polar orthorhombic (Pca21) Hf0.5Zr0.5O2 with La on 12.5% of the cation sites and F on 6.25% of the anion sites, stress-free, one quasi-random Hf14Zr14La4O60F4 cell, uniform polarization reversal with oxygen crossing the cation planes, through Pbcm; PBEsol (remark: the same calculation in r2SCAN+rVV10 missed its lab check; real films switch at far lower fields); intrinsic switching field from the maximum slope of the energy path, forward 16.1 MV/cm; intrinsic coercive field from the maximum slope of the switching path, backward 14.8 MV/cm
(0001)-cut slab of B4 (wurtzite, P63mc) GaN with 6 cationic layers and vacuum on both sides, pristine surface; r²SCAN+rVV10 (remark: not checked against measurements); average nearest-neighbour bond length in cation plane 1 starting from the polarisation's positive face 1.933 angstrom; average nearest-neighbour bond length in cation plane 2 starting from the polarisation's positive face 1.946 angstrom; average nearest-neighbour bond length in cation plane 3 starting from the polarisation's positive face 1.942 angstrom; average nearest-neighbour bond length in cation plane 4 starting from the polarisation's positive face 1.942 angstrom; average nearest-neighbour bond length in cation plane 5 starting from the polarisation's positive face 1.933 angstrom; average nearest-neighbour bond length in cation plane 6 starting from the polarisation's positive face 1.895 angstrom
β-Si3N4(0001) surface terminated with 6.0 NH2 and 6.0 NH per nm², band of the N-H stretch of weakly hydrogen-bonded NH bonded to two Si (one mode per cell) at the reacting site before the step N-MoF5* + N2H4 → N-MoF4(NHNH2)* + HF (earlier: MoF6 binds at N-H and loses F as HF; one surface proton had also moved), 1.5 nm² supercell; PBEsol (remark: not checked against measurements); out-of-plane IR intensity per cell 22 km/mol
dissociation of adsorbed SiHF3 into SiHF2* and F* on Si-terminated Mo3Si(110); rev-vdW-DF2 (remark: this method missed its lab check); barrier height from the adsorbed reactant to the transition state 0.72 eV; transition-state energy relative to the gas-phase reactant -0.06 eV
orthorhombic IrSi, crystal structure from r2SCAN, cell edges b, a, c in order of increasing length; r²SCAN with spin–orbit coupling + Boltzmann transport with a constant relaxation time (remark: the same calculation in r2SCAN missed its lab check on Hall coefficients for a constant mean free path; the lattice has imaginary phonons at 295 K in one or more functionals; so anisotropic that a polycrystal's value can lie far from the mean); initial slope dρ_H/dB of the ordinary Hall resistivity for B ∥ a at 295 K (negative if electron-like) 5.28 ×10⁻¹⁰ m³/C; ordinary R_H at 295 K (H ∥ b, low-field limit, negative if electron-like) 6.35 ×10⁻¹⁰ m³/C; initial slope dρ_H/dB of the ordinary Hall resistivity at 295 K for B ∥ c (negative if electron-like) 3.31 ×10⁻¹⁰ m³/C; directionally averaged low-field Hall coefficient R_0 at T = 295 K 4.98 ×10⁻¹⁰ m³/C
cubic Mg3Ni2Ga (Fd-3m, #227), crystal structure from r2SCAN; HSE06; areal ballistic conductance for transport normal to the (001) plane 0.507 ×10¹⁵ S/m²; areal ballistic conductance for transport normal to the (110) plane 0.526 ×10¹⁵ S/m²; areal ballistic conductance for transport normal to the (111) plane 0.494 ×10¹⁵ S/m²
AuCu3-type YTl3 (Pm-3m), r2SCAN structure; r²SCAN + Boltzmann transport with a constant relaxation time (remark: this method missed its lab check on Hall coefficients for a constant mean free path; the mean Hall coefficient's sign depends on the scattering that is assumed); ordinary Hall effect (OHE) coefficient at 295 K (weak field, negative for electrons) -2.76 ×10⁻¹⁰ m³/C
Si, vacancy-assisted diffusion of substitutional B on Si sites, path: the lowest for long-range travel, charge 0; PBEsol; diffusion energy barrier 2.02 eV
methylated a-SiO2 slab modeling SiOCH, bearing 2.8 Si-CH3 groups and 1.4 OH groups per nm², reaction Ru(dmbd)(CO)3 → Ru(dmbd)(CO)2* + CO (Ru(dmbd)(CO)3 = tricarbonyl(2,3-dimethylbutadiene)ruthenium) at a full inhibitor layer of bis(dimethylamino)dimethylsilane (bound by SiMe2(NMe2)2 + H* → SiC4H12N* + C2H7N; 0.7 per nm²), 1.45 nm² supercell, gas pressure 10 Pa; transition-state theory on r²SCAN+rVV10 (remark: not checked against measurements; a spectator ligand has slipped on or left its metal; from a constrained structure, not a true saddle; one patch of a glass that a learned potential made; the constraint may raise the top; the slab may have a lower form; the true top may be higher; with estimated vibrations); log10 of the net rate per site in s⁻¹ at 150 °C, ignoring competing reactions -29.3; log10 of the net rate per site in s⁻¹ at 250 °C, ignoring competing reactions -24.0; log10 of the net rate per site in s⁻¹ at 350 °C, ignoring competing reactions -20.4
AlCl3 adsorbed on the hydroxylated monoclinic HfO2 (001) surface (7.6 bridging OH/nm²), molecular adsorbate, areal density 0.95 nm⁻²; RPBE-D3//r²SCAN+rVV10 (remark: not checked against measurements; counts from the monomer, though the vapour can be largely dimers; at best metastable, as a reacted form is lower in r2SCAN+rVV10); adsorption energy, negative when adsorption is favourable -2.29 eV
loss of one N atom from adsorbed CH3C(CH2)(CH3)N to the W(110) surface, leaving CH3C(CH2)CH3* and N*; r²SCAN+rVV10//rev-vdW-DF2 (remark: not checked against measurements); reaction energy for separately adsorbed reactants and products -0.59 eV
hydrogenated amorphous silicon carbonitride (SiCN:H) with 21% H (modelled as Si46N32C26H28), one CO molecule, at one cell's lowest site, centred 2.16 Å from the nearest atom of the undisturbed glass, closest contact O to H 2.48 Å, at rest; r²SCAN+rVV10 (remark: the glass is a bond-switching model; bonds of the glass change; for the intact gas, which may also react with the glass; counted from a lower form of the glass); Bader charge q_mol of the molecule -0.05 e; intramolecular bond distance 1.140 angstrom; maximum atomic displacement of the glass 3.19 angstrom; host strain energy 0.01 eV